Mg2NiCd [Fm-3m], on the lattice of Mg2NiCu | r²SCAN | net magnetization 0.00 Bohr magnetons per atom
MnZnB [Cmmm, No. 65] | optB86b-vdW | net magnetization 0.13 Bohr magnetons per atom
CoNi [P-3m1, No. 164] | TASK | net magnetization 1.26 Bohr magnetons per atom [measured: CoNi (Fm-3m): saturation moment per atom = 1.2 μB (extrapolated to 0 K and infinite field, magnetic induction)]
ScMnGe [P-62m, No. 189] | AM05 | net magnetization 0.68 Bohr magnetons per atom
Mn2CrSe4 [P-42m, No. 111] | M06-SX (remark: doubtful) | net magnetization 1.14 Bohr magnetons per atom
Fe3N2 [I4/mmm, No. 139], (100)-layered antiferromagnetic order | PBEsol | net magnetization 0.00 Bohr magnetons per atom
CoNi7 [Fm-3m, No. 225], (001)-plane biaxial strain: -1.5% | r²SCAN | net magnetization 0.86 Bohr magnetons per atom
Fe4PtPd3 [P4/mmm] | r²SCAN | net magnetization 1.75 Bohr magnetons per atom
MnFe2Zn3 [Cmmm, No. 65] | r²SCAN | net magnetization 1.35 Bohr magnetons per atom
Li2MnTeO6 [R3, No. 146], parallel spin configuration | PBEsol+U | net magnetization 0.30 Bohr magnetons per atom
Sc3RuCo2Ga3 [P-62m, No. 189] | MS-B86bl (remark: doubtful) | net magnetization 0.12 Bohr magnetons per atom
SrBiFeNbO6 [R3, No. 146], (0001)-plane biaxial strain: -2.25% | PBEsol | net magnetization 0.40 Bohr magnetons per atom
Mn3STe2 [Imm2] | HSE06 (remark: not the ground state) | net magnetization 2.50 Bohr magnetons per atom
Fe5Sn [P-3m1, No. 164], (0001)-plane biaxial strain: -1.5% | v2-sregTM | net magnetization 1.90 Bohr magnetons per atom
CoCu4Al2 [R-3m] | HSE06 | net magnetization 0.26 Bohr magnetons per atom
bcc iron [Im-3m, No. 229], magnetic ordering: UUD | AM05 | net magnetization 0.73 Bohr magnetons per atom [measured: Fe (Im-3m): saturation moment per atom = 2.2 μB (bulk)]